Simulation summary

Calculations on a neutral Ti vacancy (16-fold site) in Ti7Al6 [R-3m] (52-atom cell, Ti-rich) with HSE06 (remark: doubtful: it includes the strain energy of another functional's geometry) yield a formation enthalpy of 2.92 eV.
Experimentally, TaB (Cmcm) has a work function of 2.9 eV. Calculations on CrB-type tantalum monoboride (100) (thickness t = 9.8 Å) with LDA yield a vacuum work function of 4.49 eV.